DFT results

Task: estimate the AMSET without the carriers' screening of phonons (r2SCAN's bands fitted to HSE06's, with spin-orbit coupling) result for MgZn3Se4 [I-42m].
Answer: share of polar phonons in the pure crystal's scattering of electrons at 600 K 97 %, ratio of the best axis's peak power factor with electrons at 600 K by AMSET to the worst axis's at that doping 1.0, peak power factor with electrons at 600 K by AMSET along the best axis 3.9 μW/(cm K²), conductivity with 10¹⁹ electrons per cm³ at 600 K by AMSET 136 S/cm and mobility with 10¹⁹ electrons per cm³ at 600 K by AMSET 85 cm²/(V s)

Q: What does r2SCAN give for monoclinic C4GaNb8 [C2/m]?
A: The volume is 14.2 Å³/atom.